DFT results

## trigonal ordered Pb2ZnS1.5Se1.5 [P3m1, No. 156]
PBEsol results
formation energy: -0.42 eV per atom

## Te2P2Se [R-3m]
PBEsol+D3 results
formation energy: 0.05 eV per atom

## tetragonal MgNaP [P4/nmm, No. 129]
optB88-vdW results
formation energy: -0.73 eV per atom

## tetragonal MgSc2Si2 [P4/mbm, No. 127]
MACE-MPA-0 (machine-learned potential) results
formation energy: -0.67 eV per atom